Calculated properties

compound	space group	system	method	remark	result
methyl-terminated OSG (SiCOH) with Me/Si = 1.0 (Si22C22O33H66 cell)	-	reaction Si-CH3 + CH3OH → Si-OCH3 + CH4 of one molecule with one Si-CH3 bond, at one 1.85 Å bond picked for a low product, with the attacked Si bonded to 3 O and 1 C, and the leaving C to 3 H and 1 Si at angles of 111°, 111° and 112° to the bond, in the product	r2SCAN+rVV10	the glass is a bond-switching model	distance of the molecule's oxygen atom from the attacked silicon atom 1.62 Å
monoclinic zirconium oxide	P21/c, No. 14	Cu atom occupying a Zr lattice site, spin state with total moment 1 μB for defect charge -2 and 0 μB for defect charge -3	r2SCAN	such values missed their lab check	energy released on relaxing charge state -2 from the equilibrium geometry of charge state -3 to its own 1.01 eV; Huang–Rhys factor in charge state -2, starting from the geometry of charge state -3 25; effective phonon energy ħΩ in charge state -2, along the -2/-3 configuration coordinate 34 meV; energy released on relaxing charge state -3 from the equilibrium geometry of charge state -2 to its own 0.87 eV; Huang–Rhys factor in charge state -3, starting from the geometry of charge state -2 24; effective phonon energy ħΩ in charge state -3, along the -2/-3 configuration coordinate 29 meV
InAl3P4	P-43m, No. 215	Ar interstitial defect, ordered alloy	HSE06	the carriers may be the host's own; a lower state may be missing; this method missed its lab check	most positive stable charge 2 e; lowest stable charge state q 0.00 e
quartz (silicon dioxide)	P3221, No. 154	K interstitial defect adjacent to an Al atom occupying a Si lattice site, charge 0, atom: Al with 4 O at 1.70 to 1.77 Å, part of the defect	r2SCAN	-	QTAIM atomic charge of Al in the ground state 2.50 e
amorphous Ga-Zn oxide (Ga:Zn = 2:1)	-	Ga atom (bonded to 4 O; 3.60 Å from the defect) at an O vacancy holding two H (charge 0; as two H on metals; the missing O was bonded to 3 Ga; nearest metals Ga at 1.8 Å, Ga at 2.1 Å, Ga at 2.2 Å, Zn at 3.4 Å and Ga at 3.5 Å)	LAK on r2SCAN geometries	such values missed their lab check; a learned potential made the glass	⁷¹Ga quadrupole coupling constant (C_Q) 20.7 MHz
amorphous multicomponent oxide with In, Ga and Zn cations in a mole ratio of 2:3:1	-	O atom (neighbours Ga at 1.84 Å (which has 4 O), Ga at 1.97 Å (5 O), In at 2.09 Å (6 O)), sample 8, generated by quenching, no defect introduced, smeared by 1 eV, energy axis anchored to the peak position measured for ZnO	r2SCAN with a full core hole	not checked against measurements; a learned potential made the glass	oxygen K-edge photoabsorption cross section at peak 1 of 3 1.31 Mb; O K-edge XANES peak height (absolute cross section, 2nd of 3 peaks) 0.71 Mb; photoabsorption cross-section σ at the 3rd of 3 O K-edge peaks 0.99 Mb
2H-aluminium nitride	-	Zn atom occupying an Al lattice site adjacent to an Y atom occupying an Al lattice site, charge -1, atom: Zn with 4 N at 2.01 to 2.02 Å, part of the defect	HSE06 ΔSCF on r2SCAN geometries	such values missed their lab check, which had only other elements	Zn 2p BE shift referenced to the zinc-on-aluminum defect with charge -1 0.08 eV
a-In-Ga-O (cation ratio In:Ga = 3:1)	-	O atom (bonded to 4 In; 3.64 Å from the defect) at an O vacancy with one H 2.3 Å away (charge -1; as H on metal; the missing O was bonded to 4 In; the metals nearest to the vacant site are Ga at 1.6 Å, In at 2.2 Å, In at 2.3 Å, In at 2.6 Å and In at 3.7 Å)	r2SCAN	such values missed their lab check; a learned potential made the glass; it may ionize in a larger cell; metals trap two of the electrons, and in HSE06 such forms are almost never as stable as charge +1	nuclear quadrupole coupling constant C_Q of ¹⁷O 2.75 MHz; EFG asymmetry parameter η 0.83